{"formula": "vitreous As₂Se₃", "case": "one HF molecule", "xc": "transition-state theory on r2SCAN+rVV10", "remark": "not checked against measurements; a learned potential made the glass; uncertain by an order of magnitude or more; a real film may be far more permeable; in some cells a lower path may be missing, or the gas only turns or shifts at the saddle", "log10 of the permeation coefficient in mol/(m·s·Pa) (low-pressure limit, 200 °C, median of 5 cells)": -17.5, "log10 of the permeation coefficient in mol/(m·s·Pa) (low-pressure limit, 400 °C, median of 5 cells)": -16.5}
{"formula": "α-Al2O3", "sg": "R-3c", "case": "Re on Al's site, charge +1, spin 3/2, about C3 symmetry, nucleus: Al with 6 O at 1.82 to 2.01 Å, 2.87 Å from the atom with the most spin, mean of 3 alike", "xc": "PBEsol on HSE06 geometries", "quadrupole coupling constant C_Q(²⁷Al) [MHz]": -2.61, "Voronoi spin population of the atom [electrons]": 0.006}
{"formula": "wurtzite AlN", "sg": "P63mc", "case": "C on N's site next to Ca on Al's site, charge +1, spin 1/2, about Cs symmetry, nucleus: C with 3 Al at 1.97 to 1.98 Å and 1 Ca at 2.31 Å, part of the defect, 3.75 Å from the atom with the most spin", "xc": "HSE06", "remark": "this charge is never the stable one", "smallest-magnitude principal value of the ¹³C hyperfine tensor [MHz]": -0.53, "principal ¹³C hyperfine coupling constant of intermediate magnitude [MHz]": 60.9, "principal ¹³C hyperfine coupling constant of largest magnitude [MHz]": -64.6, "core contribution to A_iso(¹³C) [MHz]": 0.37}
{"formula": "*(CH₃)₃CNH₂ → *CH₃C(CH₂)(CH₃)NH₂ + *H on Mo(110) predosed with oxygen to 10.7 atoms nm⁻²", "case": "1.12 nm² cell", "xc": "RPBE//rev-vdW-DF2", "remark": "the layer has a lower arrangement that the search missed; the layer rearranges into a higher form than its reference, and a lower one may exist; any barrier to entering the layer is left out", "transition-state energy relative to the gas-phase reactant [eV]": 1.02}
{"formula": "reaction Ni(Me-amd)* → Ni(CH3NC(CH3)NCH2)* + H* on Ni/Si-terminated NiSi(010) (axes b < a < c)", "case": "Me-amd: N,N'-dimethylacetamidinate", "xc": "optB88-vdW//rev-vdW-DF2", "remark": "this method puts whole depositions too far uphill", "reaction energy at infinite separation of the adsorbed species [eV]": -0.54}
{"formula": "Σ43 (335)[1-10] symmetric tilt grain boundary in fcc Cu", "case": "pulled along its normal at 0 K with the lateral lattice held, 44-site bicrystal 2.5 Å across at its narrowest with boundaries 12 Å apart", "xc": "RPBE", "remark": "not checked against measurements; the cell's two boundaries interact", "ideal tensile strength change with respect to the single crystal strained the same way in a minimal cell [%]": -23.8}
{"formula": "antimonselite (Sb₂Se₃)", "case": "Cl at an interstitial site (Clᵢ)", "xc": "HSE06", "remark": "a lower state may be missing; a further charge may be stable; this method missed its lab check", "lowest stable charge state q [e]": -1}
{"formula": "transition state in the aqueous cleavage of the Si-Cl bond of Si(SiH3)3-Cl (a cluster model of silicon after a halogen's etch) by water", "case": "6 further explicit waters, in pure water, direct path with no adduct; at this point: Si-O forms, Si-Cl breaks and H transfer", "xc": "B3LYP-D4/C-PCM", "internuclear distance of the scissile Si–Cl bond to the leaving group [Å]": 2.555, "magnitude of the unstable-mode frequency [cm⁻¹]": 223, "incipient Si–O bond length [Å]": 1.922, "angle between the forming bond and the leaving-group bond [deg]": 179}
{"formula": "WN", "sg": "Pm3̄m", "case": "Br at an interstitial site (Brᵢ), most stable site, Br takes a site of N and pushes that atom out, Br next to 3 W and 7 N, host N/W displaced off the lattice sites", "xc": "r2SCAN", "minimum Br-W distance [Å]": 2.38, "minimum Br-N distance [Å]": 2.61, "distance from Br to the nearest ideal N lattice site (vacant) [Å]": 0.42, "Br displacement from the center of the nearest W vacancy [Å]": 1.6}
{"formula": "c-Si", "case": "Bi substitutional complexed with a C substitutional (Bi(Si)–C(Si)), net spin 0 μB at charge +1 and 1 μB at charge 0", "xc": "HSE06", "remark": "from an extrapolated curve; such barriers missed their lab check, and real ones can be far lower", "electron capture barrier E_b (classical, CCD, initial charge state q = +1) [eV]": 0.11}
{"formula": "zinc blende ZnTe", "case": "P substitutional on Te (P(Te)), in its lowest form at each charge", "xc": "DD-r2SCAN", "remark": "not checked against measurements", "defect relaxation volume in charge state -1 at E_F = E_VBM [Å³]": -21.0, "relaxation volume ΔV_rel of the -1 charge state, Fermi energy at the conduction band edge [Å³]": -37.9, "strain derivative of the defect formation energy, dE_f/dε, for biaxial tension in the (001) plane, q = -1, E_F at the VBM [meV/%]": 61, "strain derivative of the defect formation energy under uniaxial tension along [110], charge state -1, Fermi level at the VBM [meV/%]": 30}
{"formula": "diffusion of the interstitial C along the coincidence interface of Al3Sc(111) with N-terminated WC-type TaN(0001)", "case": "matched at 1:4 surface cells, rotated by 0°, TaN strained by -1.6% and -1.6%", "xc": "PBEsol", "remark": "the same calculation in r2SCAN missed its lab check; an idealized interface", "segregation energy relative to the same defect in bulk Al₃Sc (negative = favourable) [eV]": -0.08}
{"formula": "Pca2₁ Hf₀.₅Zr₀.₅O₂ with Sc on 9.38% and V on 9.38% of the cation sites", "case": "stress-free, one quasi-random Hf13Zr13Sc3V3O64 cell, uniform polarization reversal through the tetragonal structure", "xc": "HSE06 on r2SCAN+rVV10 geometries", "remark": "not checked against measurements", "activation barrier for ferroelectric switching [meV per formula unit]": 35.3}
{"formula": "monolayer of GeSe isostructural with SnS", "case": "at -2% biaxial strain, in a form that is relaxed from a start with the two planes slid opposite ways, and the metals close together between the chalcogens, on the polar form's lattice", "xc": "LDA", "remark": "not checked against measurements", "E_tot w.r.t. the polar form [meV per 4-atom cell]": 112.89}
{"formula": "the reaction Si2Cl6* → SiCl2SiCl3* + Cl* on Si-terminated Mo3Si(110) precovered with 14.8 F per nm²", "case": "1.35 nm² cell", "xc": "harmonic transition-state theory on r2SCAN+rVV10//rev-vdW-DF2", "remark": "the same calculation in rev-vdW-DF2 missed its lab check on clean surfaces' barriers; the surface itself rearranges; the layer rearranges into a lower form than its reference; the layer has a lower arrangement that the search missed; counts from the reactant's rearranged layer; the top may be too high, as its layer is in a higher form than the reactant's; may include a further rebuilding of the surface; a lower path may have been missed; may be too fast, as any rise to the separated fragments isn't counted", "log₁₀ of the forward rate constant k_f (s⁻¹) at 200 °C": -13.0, "log₁₀ of the forward rate constant k_f (s⁻¹) at 300 °C": -8.7, "log₁₀ of the forward rate constant k_f (s⁻¹) at 400 °C": -5.7}
{"formula": "reaction Al(N(CH3)2)(Me-amd)* → Al(Me-amd)* + N(CH3)2* on Al-terminated Ni2Al3(10-11)", "case": "Me-amd: N,N'-dimethylacetamidinate", "xc": "harmonic transition-state theory on optB88-vdW//rev-vdW-DF2", "remark": "the same calculation in rev-vdW-DF2 missed its lab check on barriers", "log₁₀ of the forward rate constant k_f (s⁻¹) at 200 °C": 5.1, "log₁₀ of the forward rate constant k_f (s⁻¹) at 300 °C": 6.3, "log₁₀ of the forward rate constant k_f (s⁻¹) at 400 °C": 7.2, "log10 of the site-normalized backward rate constant in s⁻¹ at unit coverages, 300 °C": 5.9}
{"formula": "an adatom of Cl on free-standing monolayer 2H-WTe2", "xc": "HSE06", "remark": "such sites, shapes and spins missed their lab check", "h_Cl above the outer atomic plane (q = 0) [Å]": 2.42, "q_Bader(Cl), charge state 0 [e]": -0.52, "total spin moment, charge state -1 [Bohr magnetons]": 0.0, "d_min(Cl–Te) in charge state -1 [Å]": 3.20, "h_Cl above the outer atomic plane (q = -1) [Å]": 2.49, "q_Bader(Cl), charge state -1 [e]": -0.77}
{"formula": "reaction Ni(CH2CHCH2)(Cp)* → Ni(Cp)* + CH2CHCH2* on Si-terminated NiSi2(111) precovered with 15.6 Ni per nm²", "case": "1.15 nm² cell", "xc": "rev-vdW-DF2", "remark": "this method missed its lab check on clean surfaces' barriers; DFT didn't follow the whole path", "E_a from the adsorbed reactant [eV]": 0.72, "reverse activation barrier from the separately adsorbed products [eV]": 1.03, "transition-state energy relative to the gas-phase reactant [eV]": -1.75}
{"formula": "β-Si₃N₄", "case": "P at an interstitial site (Pᵢ), charge +2, 1 unpaired electron, no free-carrier scattering, 1e20 defects/cm³, averaged over directions", "xc": "HSE06 (partly with r2SCAN force constants) + T-matrix and Boltzmann transport", "remark": "the same calculation in r2SCAN missed its lab check on dopants that give free carriers; the defect's scattering is probably a little low; leaves out scattering by the defect's spin or reorientation; this method makes the pure crystal's conductivity far too high", "lattice thermal conductivity κ_L at 300 K with the defect modeled as a massless force-constant perturbation [W/mK]": 125}
{"formula": "PtSSe-on-HfS₂ heterobilayer at a fractional upper-layer shift of 5/12 of the long unit-cell diagonal from the AbC CaB registry, PtSSe ordered S-Pt-Se bottom to top", "case": "sites lettered from the bottom, anions in capitals, strained to a common lattice, AbC AbC is at 1/3", "xc": "r2SCAN+rVV10", "remark": "not checked against measurements", "total energy relative to the AbC AbC-stacked bilayer [meV per unit cell]": 14.04, "d_int (distance between the layers' facing atomic planes) [Å]": 3.012, "potential step (top vacuum minus bottom vacuum) [mV]": 638.6}
{"formula": "zinc blende GaP", "case": "Cr at an interstitial site (Crᵢ), in the lowest form on its migration path", "xc": "HSE06", "remark": "not checked against measurements", "defect relaxation volume in charge state +1 at E_F = E_VBM [Å³]": 12.8, "relaxation volume ΔV_rel of the +1 charge state, Fermi energy at the conduction band edge [Å³]": 9.6}
{"formula": "Ti/Rh(100), single adatom at a close-packed step", "xc": "RPBE", "total-energy difference, adatom at the base of the step minus adatom on the terrace [eV]": -0.339}
{"formula": "H-terminated Si₀.₅Ge₀.₅(100)-(2×1) (one H per dimer atom)", "case": "C atom (in C4H12NSi; bonded to 3 H and C; one of 2 alike) of the adsorbed product of the step Si-H* + SiH2(NEt2)2 → Si-SiH2(NEt2)* + HNEt2, coverage 0.82 per nm²", "xc": "r2SCAN+rVV10", "remark": "one random arrangement of the alloy; the product may have lower forms", "d_C-H [Å]": 1.09, "r(C-C) [Å]": 1.52, "z − z(top heavy atom of the adsorbate-free surface) [Å]": 3.7}
{"formula": "wurtzite ZnO", "case": "Cr substitutional on Zn (Cr(Zn)), charge +1, spin 3/2, about Cs symmetry, nucleus: Cr with 4 O at 1.88 to 1.92 Å, part of the defect and with the most spin", "xc": "DD-PBE0 on HSE06 geometries", "remark": "transition-metal guests' couplings missed their lab check; the orbital term is left out, and may be large", "isotropic ⁵³Cr hyperfine coupling constant [MHz]": 27.3, "chromium-53 anisotropic hyperfine coupling T (A∥ = a_iso + 2T) [MHz]": 4.41}